formula & symmetry & case & method & remark & result \\
\hline
Pd₃Ni intermetallic & No. 139 & - & MS1 & - & electronic density of states near the Fermi level (within about 0.2 eV) 1.071 states/eV per atom; avg. Fermi velocity vF 3.037 10⁵ m/s; spin polarization near EF -58.89 %; largest single-site spin moment (m_max) 1.152 Bohr magnetons \\
BaCu₂Ga₅ intermetallic & No. 71 & (0 1 0)-oriented surface, 7.1 Å film & HSE12s & - & electronic density of states near the Fermi level (within about 0.2 eV) 0.301 states/eV per atom \\
ScNiGe (scandium nickel germanide) & No. 62 & (0 1 0)-oriented surface, 8.1 Å film & r2SCAN meta-GGA & - & electronic density of states near the Fermi level (within about 0.2 eV) 0.335 states/eV per atom \\
SrPd2Al & P63/mmc & (10-10) surface, 7.5 Å film & r2SCAN meta-GGA & - & electronic density of states near the Fermi level (within about 0.2 eV) 0.454 states/eV per atom \\
PtZn₃ intermetallic & No. 139 & (1 0 0)-oriented surface, 3.7 Å film & HSE06 hybrid DFT & doubtful & electronic density of states near the Fermi level (within about 0.2 eV) 0.303 states/eV per atom \\
Co3Cu & P4/mmm & (110) surface, 3.5 Å film & PBEsol+SOC & - & electronic density of states near the Fermi level (within about 0.2 eV) 1.081 states/eV per atom; largest single-site spin moment (m_max) 1.754 Bohr magnetons; magnitude of the largest atomic orbital magnetic moment 0.098 Bohr magnetons \\
TaFeSi (tantalum iron silicide) & No. 62 & (1 0 0)-oriented surface, 6.1 Å film & r²SCAN+rVV10 & - & electronic density of states near the Fermi level (within about 0.2 eV) 0.685 states/eV per atom; spin polarization near EF 2.33 %; largest single-site spin moment (m_max) 2.865 Bohr magnetons \\
Sc₂CuSe (scandium copper selenide) & No. 63 & (0 1 0)-oriented surface, 10.5 Å film & HSE06 hybrid DFT & - & electronic density of states near the Fermi level (within about 0.2 eV) 0.425 states/eV per atom \\
HgCu₂GeSTe₃ & No. 8 & - & SCAN+rVV10 & - & electronic density of states near the Fermi level (within about 0.2 eV) 0.064 states/eV per atom \\
TiRhCu intermetallic & No. 107 & (1 1 0)-oriented surface, 4.4 Å film & r²SCAN+SOC & - & electronic density of states near the Fermi level (within about 0.2 eV) 0.880 states/eV per atom \\
WAs₂ (tungsten arsenide) & No. 12 & (0 1 0)-oriented surface, 9.9 Å film & GGA-PBEsol & - & electronic density of states near the Fermi level (within about 0.2 eV) 0.451 states/eV per atom \\
Ni₂Si (nickel silicide) & No. 189 & - & HSE06 hybrid DFT & - & electronic density of states near the Fermi level (within about 0.2 eV) 0.203 states/eV per atom \\
CaRhPtGa₂ intermetallic & No. 129 & (1 0 0)-oriented surface, 4.2 Å film & GGA-PBEsol & doubtful & electronic density of states near the Fermi level (within about 0.2 eV) 0.505 states/eV per atom \\
Ru₃B (ruthenium boride) & No. 63 & (1 1 0)-oriented surface, 13.3 Å film & N12 & - & electronic density of states near the Fermi level (within about 0.2 eV) 0.995 states/eV per atom \\
orthorhombic NiGe (0 0 1) & - & 8.6 Å film & DFT-LDA & - & electronic density of states near the Fermi level (within about 0.2 eV) 0.485 states/eV per atom \\
Sr2IrO3 & - & (100) film, about 7 Å thick (on the ordered crystal's own axes), with Co for the outermost Ir & GGA-PBEsol & doubtful & electronic density of states near the Fermi level (within about 0.2 eV) 0.506 states/eV per atom; spin polarization near EF -60.53 % \\
Sc₄Ir₂Pt intermetallic & No. 166 & (101̄1)-oriented surface, 7.7 Å film & r2SCAN meta-GGA & - & electronic density of states near the Fermi level (within about 0.2 eV) 0.720 states/eV per atom \\
Pt4Cu & I4/m & - & v2-sregTM & - & electronic density of states near the Fermi level (within about 0.2 eV) 1.226 states/eV per atom \\
Mn₂FePdNi₂ intermetallic & No. 99 & (1 1 0)-oriented surface, 5.8 Å film & r2SCAN meta-GGA & - & electronic density of states near the Fermi level (within about 0.2 eV) 0.529 states/eV per atom; spin polarization near EF -39.90 %; largest single-site spin moment (m_max) 4.251 Bohr magnetons \\
Ti₅S₄ (titanium sulfide) & No. 87 & (1 1 0)-oriented surface, 13.2 Å film & HSE06 hybrid DFT & - & electronic density of states near the Fermi level (within about 0.2 eV) 0.437 states/eV per atom \\
YSc₂S₃ (yttrium scandium sulfide) & No. 164 & (112̄0)-oriented surface, 3.7 Å film & HSE12s & - & electronic density of states near the Fermi level (within about 0.2 eV) 0.828 states/eV per atom \\
MnIr3Al2 & P-3m1 & (10-10) surface, 7.3 Å film & r2SCAN meta-GGA & - & electronic density of states near the Fermi level (within about 0.2 eV) 0.553 states/eV per atom; spin polarization near EF 18.30 %; largest single-site spin moment (m_max) 3.723 Bohr magnetons \\
GaHf₄GeC₂ (112̄0) & No. 187 & 8.2 Å film & r²SCAN+rVV10 & - & electronic density of states near the Fermi level (within about 0.2 eV) 0.583 states/eV per atom \\
Ni₅Ga₂Si (nickel gallium silicide) & No. 139 & (1 0 0)-oriented surface, 3.6 Å film & GGA-PBEsol & doubtful & electronic density of states near the Fermi level (within about 0.2 eV) 0.728 states/eV per atom \\
YCuSb₂ (yttrium copper antimonide) & No. 129 & (1 0 0)-oriented surface, 4.3 Å film & r2SCAN meta-GGA & - & electronic density of states near the Fermi level (within about 0.2 eV) 0.137 states/eV per atom \\
CaRuGa₂ intermetallic & No. 166 & (112̄0)-oriented surface, 4.2 Å film & GGA-PBEsol & - & electronic density of states near the Fermi level (within about 0.2 eV) 0.740 states/eV per atom \\
TiCoAl2 & R-3m & (11-20) surface, 4.1 Å film & r²SCAN+rVV10 & - & electronic density of states near the Fermi level (within about 0.2 eV) 0.757 states/eV per atom; spin polarization near EF -13.53 %; largest single-site spin moment (m_max) 1.725 Bohr magnetons \\
Hf₂TaNbGe₂ (hafnium tantalum niobium germanide) & No. 71 & - & HSE06 hybrid DFT & - & electronic density of states near the Fermi level (within about 0.2 eV) 0.339 states/eV per atom \\
Ti₂Sn intermetallic & No. 63 & - & GGA-PBEsol & - & electronic density of states near the Fermi level (within about 0.2 eV) 1.155 states/eV per atom \\
Fe2Ge & - & (110) film, about 11 Å thick, with Mn for the outermost Fe & DFT-LDA & - & electronic density of states near the Fermi level (within about 0.2 eV) 1.029 states/eV per atom; spin polarization near EF 3.59 %; largest single-site spin moment (m_max) 2.118 Bohr magnetons \\
Ta2WMoC4 & P3m1 & - & SG4 & - & electronic density of states near the Fermi level (within about 0.2 eV) 0.417 states/eV per atom \\
Ni₂CuAl intermetallic & No. 119 & (1 0 0)-oriented surface, 3.6 Å film & GGA-PBEsol & - & electronic density of states near the Fermi level (within about 0.2 eV) 0.885 states/eV per atom \\